{"formula": "Cd2Sn2AsSb3", "sg": "C2", "case": "+1.5% uniaxial strain along [100]", "xc": "PBEsol", "volume per atom [Å³/atom]": 32.7}